Computed values

compound	case	functional	Sn(5p) character of the attached electron's orbital after anion fragmentation [%]	Cl(3p) character of the attached electron's orbital after anion fragmentation [%]	r_rms of the excess-electron orbital (fragmented anion) [Å]
gaseous SnCl2(C2H4)	name: dichloro(ethylene)tin	ωB97M-V//ωB97X-D3(BJ)	88	10	2.1